Computed values

## non-crystalline InGaZnO4 formed by cooling at 3 kelvin per picosecond, O atom (bonded to 1 In, 1 Ga and 2 Zn; 2.82 Å from the defect) (the higher in coupling of 2 such) at an O vacancy holding one H (charge -1; as H on metal; the missing O was bonded to 1 In, 1 Ga and 2 Zn; nearest metals Ga at 1.2 Å, Ga at 1.7 Å, Ga at 2.8 Å, Zn at 3.0 Å and In at 3.3 Å)
HSE06 on r²SCAN geometries results
remark: such values missed their lab check; a learned potential made the glass; it may ionize in a larger cell; metals trap two of the electrons, and in HSE06 such forms are almost never as stable as charge +1
quadrupole coupling C_Q of ¹⁷O: 3.69 MHz